{"compound": "amorphous InGaZnO4 cooled from the melt at 3 K/ps", "system": "O atom (bonded to 1 In, 2 Ga and 1 Zn; to 2 Ga and 1 Zn without the defect; 3.83 Å from the defect) at an O vacancy holding one H (charge -1; as H on metal; the missing O was bonded to 2 In, 1 Ga and 1 Zn; nearest metals In at 1.3 Å, In at 2.1 Å, Ga at 2.3 Å, Zn at 2.7 Å and Ga at 3.4 Å)", "method": "HSE06 on r2SCAN geometries", "remark": "such values missed their lab check; a learned potential made the glass; metals trap two of the electrons, and in HSE06 such forms are almost never as stable as charge +1", "oxygen-17 quadrupolar coupling C_Q [MHz]": -4.07}